Calculated properties

| Compound | Space group | Theory | Remark | Result |
|---|---|---|---|---|
| Ca1 Ge1 Ru1 | P4/nmm | PBEsol | - | electrical resistivity of a square nanowire 8 nm wide at room temperature 61.3 uOhm cm |
| Bi1 Dy3 Ge3 S12 | R3c | r2SCAN | - | ρ 5.15 g/cc; decomposition energy (negative if stable) 29 meV per atom |
| Li15Mg6Cu15Sb4 | P-3m1 | r2SCAN, from the optical spectrum | - | intraband plasma frequency 3.25 eV |
| Li2MgIn3 | Pmma | r2SCAN, for the best-conducting or the mean polarisation | - | E$_{pl}$ of the lowest plasmon mode (best-conducting or average polarization) 11.52 eV |
| O4 Sn1 Ti1 | Pc | HSE06 | - | calculated E$_{g}$ 3.74 eV |
| Ga1 Na3 Ni1 Si1 | P$\bar{3}$m1 | r2SCAN+rVV10 | - | width of the hyperbolic energy window 0.00 eV; C* (CIE L*C*h) 22; L* 82; CIELAB a* 6; colour coordinate b* 21; lowest principal plasma energy 2.87 eV |
| N21 Si17 | C2/m | r2SCAN | - | clamped-ion permittivity ε$_{∞}$ computed with the r2SCAN functional 4.27 |
| Na3AgSn | R3m | r2SCAN+rVV10 | - | ρ 4.18 g/cc; E$_{coh}$ per atom 2.15 eV/atom; electronic DOS g(E$_{F}$) 0.214 per eV per atom |
| Mo1 S1 Te1 | P6$_{3}$mc | HSE06+D3 | - | volume per atom 19.4 Å³ per atom |
| Na1 Rb1 Te2 Zn1 | Cmc2$_{1}$ | r2SCAN, of the electrons alone | - | refractive index anisotropy (Δn) 0.442; optical index n 2.107 |
| Al2 Ga2 K1 | I4/mmm | phonons alone in PBEsol, at 300 K | - | electron mean free path λ (300 K) 15.0 nm |
| P1 Pt1 Y1 | P$\bar{6}$m2 | PBEsol | - | bulk resistivity at room temperature 30.3 uOhm cm |
| K2 Te3 | Pnma | a fit to the RPA's screening (on r2SCAN's bands) | - | inverse screening length μ 1.07 Å⁻¹ |
| TlReO4 | I41/a | r2SCAN | - | clamped-ion dielectric permittivity ε(∞) 3.77 |
| Ni2 Rb1 Se3 | R$\bar{3}$m | r2SCAN+rVV10 | - | heat of formation -0.64 eV/atom |
| Br4 Cl1 La1 O4 | P1 | r2SCAN+rVV10 | without LO-TO splitting | ω$_{max}$(Γ) 800 cm⁻¹ |
| D023 Cu$_{3}$Zn | I4/mmm | r2SCAN | - | ρ 8.92 g/cc; decomposition energy (negative if stable) -23 meV per atom; E$_{coh}$ per atom 3.37 eV/atom; electronic DOS g(E$_{F}$) 0.24 per eV per atom |
| Bi1 Br1 Ca1 O2 | I4mm | r2SCAN, of the electrons alone | - | optical index n 2.112; refractive index anisotropy (Δn) 0.187 |
| Al1 Li2 Rh1 | F$\bar{4}$3m | r2SCAN | - | ρ 4.51 g/cc; decomposition energy (negative if stable) 99 meV per atom; E$_{coh}$ per atom 3.53 eV/atom; electronic DOS g(E$_{F}$) 0.31 per eV per atom |
| In1 Na1 O2 | R$\bar{3}$m | r2SCAN+rVV10, averaged at 300 K | - | average effective mass of holes 2.96 m_e |
| Pr1 Pt1 Sb1 | F$\bar{4}$3m | r2SCAN | - | volume per atom 25.9 Å³ per atom |
| Cl2 Xe1 | Ibam | r2SCAN | - | ρ 2.62 g/cc; decomposition energy (negative if stable) 12 meV per atom; E$_{coh}$ per atom 0.94 eV/atom |
| As2 S17 Zn14 | Cm | r2SCAN+rVV10 | - | ρ 3.89 g/cc; decomposition energy (negative if stable) 31 meV per atom; E$_{coh}$ per atom 3.31 eV/atom |
| As2 I2 Sb2 Se5 | C2 | HSE06 | - | calculated smallest direct gap 1.72 eV |